RPBE at r²SCAN's lattice gives the (S_{O} + Be_{Ga}) complex in beta-Ga2O3 (q = +1, 4-coordinate Ga and 3-coordinate O sites, point group C1) an average distance between the defect Be atom and 3 neighboring O atoms of 1.616 Å and a S-O bond distance at the defect site of 1.727 Å.